Within r2SCAN, a Ga atom (bonded to 5 O; 3.95 Å from the defect) at interstitial H (charge -1; as a hydroxyl; nearest metals Ga at 2.4 Å, Ga at 2.7 Å, Ga at 2.8 Å, Ga at 2.9 Å and Ga at 3.1 Å) in am-Ga₂O₃ (remark: such values missed their lab check; a learned potential made the glass; metals trap two of the electrons, and in HSE06 such forms are almost never as stable as charge +1) is found to have a quadrupole coupling C_Q of ⁷¹Ga of -16.8 MHz and a field-gradient asymmetry η of 0.80.
Within r2SCAN, a Ga atom (bonded to 4 O; 3.77 Å from the defect) at an O vacancy holding one H (charge +1; as H on metal; the missing O was bonded to 1 In and 2 Ga; nearest metals Ga at 1.9 Å, Ga at 1.9 Å, In at 2.7 Å, Zn at 3.4 Å and In at 3.5 Å) in amorphous mixed oxide of indium, gallium and zinc in the atomic proportions 1:3:2 (remark: such values missed their lab check; a learned potential made the glass) is found to have a quadrupole coupling C_Q of ⁷¹Ga of 14.3 MHz and a field-gradient asymmetry η of 0.25.
A Ga atom (bonded to 5 O; 3.33 Å from the defect) at interstitial H (charge +1; as a hydroxyl; nearest metals Ga at 2.4 Å, Ga at 2.5 Å, In at 2.7 Å, Ga at 2.8 Å and Ga at 3.0 Å) in a-InGaO (In:Ga = 1:5) was studied in r2SCAN (remark: such values missed their lab check; a learned potential made the glass), where its quadrupole coupling C_Q of ⁷¹Ga equals 13.1 MHz and its field-gradient asymmetry η equals 0.88.
Within HSE06 on r2SCAN geometries, a Ga atom (bonded to 5 O; 3.21 Å from the defect) at an O vacancy holding two H (charge +2; as one H on metal and a hydroxyl; the missing O was bonded to 1 In, 1 Ga and 2 Zn; nearest metals Ga at 1.8 Å, In at 2.1 Å, Zn at 2.4 Å, Zn at 2.5 Å and In at 3.5 Å) in amorphous InGaZnO₄ cooled from the melt at 270 K/ps (remark: such values missed their lab check; a learned potential made the glass) is found to have a quadrupole coupling C_Q of ⁷¹Ga of 22.7 MHz.
Within r2SCAN, a Ga atom (bonded to 4 O; 3.31 Å from the defect) at an O vacancy holding one H (charge +1; as H on metal; the missing O was bonded to 3 In and 1 Ga; nearest metals In at 2.2 Å, In at 2.3 Å, Zn at 2.8 Å, In at 2.8 Å and Ga at 3.3 Å) in amorphous mixed oxide of indium, gallium and zinc in the atomic proportions 4:1:1 (remark: such values missed their lab check; a learned potential made the glass; the sign means little, as η is near 1) is found to have a quadrupole coupling C_Q of ⁷¹Ga of 18.0 MHz and a field-gradient asymmetry η of 0.92.
A Ga atom (bonded to 4 O; 3.63 Å from the defect) at interstitial H (charge -1; as H on metal; nearest metals Ga at 1.6 Å, Zn at 1.7 Å, Ga at 2.5 Å, Ga at 3.0 Å and In at 3.0 Å) in amorphous mixed oxide of indium, gallium and zinc in the atomic proportions 2:3:1 was studied in HSE06 on r2SCAN geometries (remark: such values missed their lab check; a learned potential made the glass; usually not the lowest form at this charge; includes a lasting rearrangement of the glass), where its quadrupole coupling C_Q of ⁷¹Ga equals -14.1 MHz.
Within HSE06 on r2SCAN geometries, a Ga atom (bonded to 4 O at 1.77 to 1.90 Å) in amorphous mixed oxide of indium, gallium and zinc in the atomic proportions 1:3:6 (quenched, defect-free, sample ID 4) (remark: such values missed their lab check; a learned potential made the glass) is found to have a quadrupole coupling C_Q of ⁷¹Ga of -16.2 MHz.
Within LAK on r2SCAN geometries, a Ga atom (bonded to 4 O; 3.99 Å from the defect) at an O vacancy holding one H (charge +1; as H on metal; the missing O was bonded to 3 In; nearest metals In at 2.0 Å, In at 2.2 Å, In at 2.2 Å, Ga at 3.0 Å and Zn at 3.1 Å) in amorphous In-Ga-Zn oxide (In:Ga:Zn = 4:2:3) (remark: such values missed their lab check; a learned potential made the glass) is found to have a quadrupole coupling C_Q of ⁷¹Ga of 23.6 MHz.
A Ga atom (neighbours O at 1.81, 1.81, 1.83 and 1.88 Å; nearest metal Zn at 2.93 Å; 2.37 Å from the defect) at interstitial H (charge +1; as a hydroxyl; nearest metals Ga at 2.4 Å, Ga at 2.5 Å, Ga at 2.5 Å, Zn at 2.6 Å and Zn at 2.7 Å) in a-GaZnO (Ga:Zn = 1:1) was studied in LAK on r2SCAN geometries (remark: such values missed their lab check; a learned potential made the glass), where its quadrupole coupling C_Q of ⁷¹Ga equals 15.5 MHz and its field-gradient asymmetry η equals 0.75.
A Ga atom (bonded to 4 O; 3.76 Å from the defect) (the higher in coupling of 2 such) at interstitial H (charge -1; as H on metal; nearest metals In at 1.9 Å, In at 2.0 Å, In at 3.2 Å, In at 3.4 Å and In at 3.5 Å) in a-InGaO (In:Ga = 3:1) was studied in HSE06 on r2SCAN geometries (remark: such values missed their lab check; a learned potential made the glass; usually not the lowest form at this charge), where its quadrupole coupling C_Q of ⁷¹Ga equals 16.0 MHz.
A Ga atom (bonded to 5 O at 1.85 to 2.13 Å) in a-GaZnO (Ga:Zn = 5:1) (quenched, defect-free, sample ID 1) was studied in HSE06 on r2SCAN geometries (remark: such values missed their lab check; a learned potential made the glass), where its quadrupole coupling C_Q of ⁷¹Ga equals 13.3 MHz.
Within LAK on r2SCAN geometries, a Ga atom (bonded to 4 O; 3.00 Å from the defect) at an O vacancy holding two H (charge 0; as two H on metals; the missing O was bonded to 1 In and 2 Ga; nearest metals Ga at 1.8 Å, In at 2.1 Å, Ga at 2.9 Å, Ga at 3.0 Å and Ga at 3.3 Å) in amorphous In-Ga oxide (In:Ga = 1:1) (remark: such values missed their lab check; a learned potential made the glass; includes a lasting rearrangement of the glass; the sign means little, as η is near 1) is found to have a quadrupole coupling C_Q of ⁷¹Ga of 10.2 MHz.
A Ga atom (bonded to 4 O at 1.83 to 1.86 Å) in amorphous In-Ga-Zn oxide (In:Ga:Zn = 3:2:1) (defect-free, quenched sample 2) was studied in r2SCAN with semicore states (remark: such values missed their lab check; a learned potential made the glass; the sign means little, as η is near 1), where its quadrupole coupling C_Q of ⁷¹Ga equals -12.3 MHz.
Within HSE06 on r2SCAN geometries, a Ga atom (bonded to 5 O at 1.87 to 2.00 Å) in amorphous mixed oxide of indium, gallium and zinc in the atomic proportions 1:2:1 (quenched, defect-free, sample ID 3) (remark: such values missed their lab check; a learned potential made the glass) is found to have a quadrupole coupling C_Q of ⁷¹Ga of -10.3 MHz.
Within r2SCAN with semicore states, a Ga atom (bonded to 4 O at 1.81 to 1.88 Å) in amorphous In-Ga-Zn oxide (In:Ga:Zn = 1:1:4) (defect-free, quenched sample 1) (remark: such values missed their lab check; a learned potential made the glass) is found to have a quadrupole coupling C_Q of ⁷¹Ga of -8.7 MHz.
Within r2SCAN with semicore states, a Ga atom (bonded to 4 O at 1.82 to 1.86 Å) in amorphous In-Ga-Zn oxide (In:Ga:Zn = 2:1:1) (defect-free, quenched sample 5) (remark: such values missed their lab check; a learned potential made the glass) is found to have a quadrupole coupling C_Q of ⁷¹Ga of 20.4 MHz.
A Ga atom (bonded to 4 O; 2.76 Å from the defect) at interstitial H (charge +1; as a hydroxyl; nearest metals Zn at 2.4 Å, In at 2.7 Å, Ga at 2.8 Å, In at 2.8 Å and Zn at 3.0 Å) in amorphous mixed oxide of indium, gallium and zinc in the atomic proportions 5:1:3 was studied in r2SCAN (remark: such values missed their lab check; a learned potential made the glass), where its quadrupole coupling C_Q of ⁷¹Ga equals 12.1 MHz and its field-gradient asymmetry η equals 0.22.